hybrid DFT (HSE06) run on (11-20)-oriented hexagonal Pt2Zn4AlSi surface in #187, 10.4 Å thick film finished: work function = 4.74 eV
DFT (LDA) run on monoclinic Ta2W3S8Se2 in #8, ultrathin sheet, thickness of 2 layers finished: work function = 5.73 eV
DFT (LDA) run on (001)-oriented tetragonal HfFe4Ge6 surface in #121, 8.6 Å thick film finished: work function = 5.17 eV
GAM run on (010)-oriented orthorhombic Mn2ZrWO8 surface in #65, 10.5 Å thick film (remark: not the ground state) finished: work function = 6.15 eV
DFT-PBEsol run on (111)-oriented cubic Ba6Sr2Pd surface in #225, 21.6 Å thick film finished: work function = 2.41 eV
DFT (r2SCAN) run on (10-11)-oriented trigonal Zn2InSb2 surface in #164, 13.4 Å thick film finished: work function = 4.38 eV
DFT (r2SCAN) run on Y2ScGe2 in P4/mbm, (100) surface, 3.6 Å film finished: work function = 3.03 eV
hybrid DFT (HSE06) run on (001)-oriented monoclinic Pd3Se4 surface in #12, 11.1 Å thick film finished: work function = 5.49 eV
DFT-PBEsol run on TaWMo, (100) surface slab, thickness ≈ 13 Å finished: work function = 4.28 eV
BEEF-vdW run on (100)-oriented tetragonal Ni2AuIn2 surface in #127, 13.7 Å thick film finished: work function = 4.43 eV
hybrid DFT (HSE06) run on YNb2B6 in P6/mmm, (10-10) surface, 9.4 Å film finished: work function = 5.12 eV
hybrid DFT (HSE06) run on (100)-oriented tetragonal Mg2Zn2Al surface in #127, 16.5 Å thick film finished: work function = 3.66 eV
HISS run on tetragonal OsO2Cl2 in #139, ultrathin sheet, thickness of 3 layers (remark: doubtful: this k-mesh is coarse for a metal) finished: work function = 7.48 eV
TASK run on CaIrB in C2/m, (100) surface, 7.0 Å film finished: work function = 3.36 eV
optB86b-vdW run on (100)-oriented tetragonal Y2Pd2In surface in #127, 15.3 Å thick film finished: work function = 3.49 eV
DFT (LDA) run on (110)-oriented orthorhombic V3C surface in #63, 8.4 Å thick film finished: work function = 4.04 eV
optPBE-vdW run on ordered Hf0.6Ti0.4Se1.6Te0.4, sulfur dopant on a selenium site (S_Se) (site 1 of 8) in a sheet, substitution level 1/16 finished: work function = 5.31 eV
DFT-PBEsol run on (11-20)-oriented trigonal PdPtGe surface in #156, 4.1 Å thick film finished: work function = 4.92 eV
SOGGA run on Pd8CuGe2 in Immm, (001) surface, 5.7 Å film finished: work function = 5.07 eV
HSE12s run on Sc3Zr, (0001) film, about 8 Å thick, with Hf for the outermost Sc finished: work function = 4.38 eV
hybrid DFT (HSE06) run on (010)-oriented monoclinic La2AgSi surface in #11, 8.8 Å thick film finished: work function = 2.79 eV
BEEF-vdW run on (11-20)-oriented hexagonal Hf2CSb surface in #194, 5.1 Å thick film finished: work function = 4.14 eV
DFT (r2SCAN) run on (100)-oriented tetragonal ordered In0.6Ga0.4Te0.6Se0.4 surface in #139, 4.2 Å thick film finished: work function = 4.74 eV
hybrid DFT (HSE06) run on (100)-oriented tetragonal BaCu2P2 surface in #129, 6.3 Å thick film finished: work function = 3.88 eV